Computed values

Ni3Ag2Al intermetallic in C2/m, monoclinic by r2SCAN -> avg. NN distance at the Ag site (14 neighbors) 2.744 Å